{"formula": "Cs2CdGeTe4", "sg": "I-42m", "case": "(100) surface, 13.5 Å film", "xc": "HISS+SOC", "remark": "doubtful: it includes the strain energy of another functional's geometry", "γ_surf [J/m2]": 0.16}
{"formula": "(11-20) RbNaTlBi surface", "sg": "R3m, No. 160", "case": "10.6 Å film", "xc": "PBEsol", "γ_surf [J/m2]": 0.27}
{"formula": "(010) Ca2AuGe2 surface", "sg": "C2/m, No. 12", "case": "6.6 Å film", "xc": "HSE06", "remark": "doubtful: it includes the strain energy of another functional's geometry", "γ_surf [J/m2]": 1.07}
{"formula": "(11-20) Sr3NBi surface", "sg": "P63/mmc, No. 194", "case": "10.9 Å film", "xc": "r2SCAN+SOC", "remark": "doubtful: it includes the strain energy of another functional's geometry", "γ_surf [J/m2]": 0.70}
{"formula": "(110) BaSn2Te3 surface", "sg": "Pmc21, No. 26", "case": "8.2 Å film", "xc": "r2SCAN+SOC", "remark": "doubtful: it includes the strain energy of another functional's geometry", "γ_surf [J/m2]": 0.30}
{"formula": "(101) BaSr4Ca surface", "sg": "P4/mmm, No. 123", "case": "13.3 Å film", "xc": "HSE06", "remark": "doubtful: it includes the strain energy of another functional's geometry", "γ_surf [J/m2]": 0.38}
{"formula": "CaRuSn", "sg": "P4/nmm", "case": "(100) surface, 6.8 Å film", "xc": "PET-OMAD-S (machine-learned potential)", "γ_surf [J/m2]": 1.19}
{"formula": "(110) YSc2Cu surface", "sg": "Cmcm, No. 63", "case": "8.5 Å film", "xc": "PET-OMAD-S (machine-learned potential)", "γ_surf [J/m2]": 1.33}